First-principles data

rev-vdW-DF2 gives CCOH(ads) on Ru(0001) a shortest bond from adsorbate C to surface Ru of 2.00 Å, a C-C bond length within the adsorbate of 1.43 Å, a C-O bond length within the adsorbate of 1.35 Å and a O-H bond length within the adsorbate of 0.98 Å.